{"compound": "NaGeO(AsO4)", "space_group": "C2/c, #15", "method": "r²SCAN", "conduction-band effective mass at 2° from the normal to the (001) plane [m₀]": 0.36, "electron effective mass along the b axis [m₀]": 0.37, "effective mass m_n* for electrons 2° away from the a axis [m₀]": 0.43}
{"compound": "PdPtCu4", "space_group": "Cmcm, #63", "method": "r²SCAN", "mean interband ε″ (800–2500 nm)": 36}
{"compound": "Pd8AlSb2", "space_group": "C2/m, #12", "method": "r²SCAN", "R at λ = 450 nm [%]": 50, "R at λ = 550 nm [%]": 58, "R at λ = 633 nm [%]": 60, "R at λ = 650 nm [%]": 59}
{"compound": "SrAu6Ge4", "space_group": "I-42m, #121", "method": "r²SCAN", "DOS at E_F with SOC [per eV per atom]": 0.24}
{"compound": "Mg2CoIrAs2", "space_group": "Ibam, #72", "system": "193Ir Mössbauer spectrum", "method": "r²SCAN", "δ(Ir) relative to metallic Ir [mm/s]": -1.04}
{"compound": "CaMnRh", "space_group": "P4/nmm, #129", "method": "r²SCAN", "Ca-3d N(E_F) per eV per Ca atom": 0.26, "Mn-3d N(E_F) per eV per Mn atom": 0.17, "Rh-4d N(E_F) per eV per Rh atom": 0.22}
{"compound": "CaPdZnGa", "space_group": "R3m, #160", "method": "r²SCAN", "plasma energy ħω_p [eV]": 5.56, "RMS Fermi velocity [×10⁵ m/s]": 6.83, "ρ_0λ product [×10⁻¹⁶ Ω m²]": 12.6, "minimum plasma frequency [eV]": 2.99, "largest principal plasma frequency [eV]": 6.47, "figure of merit ρλ along the optimal transport axis [×10⁻¹⁶ Ω m²]": 9.96}
{"compound": "TlBiCoCl6", "space_group": "P312, #149", "method": "r2SCAN+U+rVV10", "shortest Co–Cl distance [angstrom]": 2.47, "shortest Bi–Cl distance [angstrom]": 2.72, "shortest Tl–Cl distance [angstrom]": 3.14}
{"compound": "Zr2MnRh", "space_group": "Fm-3m", "method": "r²SCAN", "Zr-4d N(E_F) per eV per Zr atom": 0.90, "Mn-3d N(E_F) per eV per Mn atom": 1.47, "Rh-4d N(E_F) per eV per Rh atom": 0.43}
{"compound": "Hf3Zn2Ga2", "space_group": "Immm", "method": "r²SCAN", "absolute value of the nuclear quadrupole coupling constant of gallium [MHz]": 29.9, "max. NQR freq. (Ga) [MHz]": 15.0}
{"compound": "Ti6Zn5Ga", "space_group": "Cmmm, #65", "method": "r²SCAN", "atomic volume [A^3/atom]": 15}
{"compound": "Ca4Ga2N", "space_group": "I41/amd, #141", "method": "r²SCAN", "R at λ = 450 nm [%]": 44, "R at λ = 550 nm [%]": 45, "R at λ = 633 nm [%]": 48, "R at λ = 650 nm [%]": 48}